First-principles data

Compound  Case  Functional  Remark  Result
clean Si0.5Ge0.5(100)-p(2×2) surface with buckled dimers  one impact of a neutral 15 eV Ar atom, incident along the surface normal, impact point 0.1 Å from the centre of the widest gap among the topmost atoms, path 0.51 Å from Ge at 2.9 Å below the top and 1.52 Å from Ge at 4.3 Å below the top, substrate at 0 K, depths relative to the highest host atom, positive downward  r²SCAN molecular dynamics  one trajectory, not a mean  instantaneous depth of the bombarding particle 1.3 fs into the trajectory -2.14 Å; instantaneous depth of the bombarding particle 8.9 fs into the trajectory -1.49 Å; instantaneous depth of the bombarding particle 16.6 fs into the trajectory -0.84 Å; instantaneous depth of the bombarding particle 24.4 fs into the trajectory -0.19 Å; instantaneous depth of the bombarding particle 32.7 fs into the trajectory 0.45 Å; instantaneous depth of the bombarding particle 45.8 fs into the trajectory 1.19 Å
Si(111) carrying a monolayer of CH3, one on every top Si  one impact of a neutral 50 eV Ar atom, along the normal, aimed 0.1 Å from the highest Si atom, closest distance of the line 0.96 Å to H 2.3 Å above the top and 0.99 Å to H 2.3 Å above the top, with the slab at 0 K, depths taken from the host's highest atom, positive beneath, negative above  r²SCAN molecular dynamics  one trajectory, not a mean  instantaneous depth of the bombarding particle 28 fs into the trajectory -2.09 Å; instantaneous depth of the bombarding particle 40.7 fs into the trajectory -1.55 Å; instantaneous depth of the bombarding particle 73.4 fs into the trajectory -0.51 Å; instantaneous depth of the bombarding particle 143.6 fs into the trajectory 0.48 Å; instantaneous depth of the bombarding particle 224.1 fs into the trajectory 0.60 Å; instantaneous depth of the bombarding particle 304.7 fs into the trajectory -0.19 Å